Cr on In's site in zinc-blende InP [F-43m] (neutral, 3 unpaired electrons) was studied in r²SCAN (remark: rough, as its electronic state depends on the k-points), where its d(Cr–P) for the 3 closest P atoms equals 2.39 Å, its harmonic chromium–phosphorus stretch constant for the 3 closest phosphorus atoms equals 5.7 eV/Å², its d(Cr–P) for the 4th nearest P atom equals 2.41 Å and its spring constant along the line from chromium to the 4th closest phosphorus atom equals 5.1 eV/Å².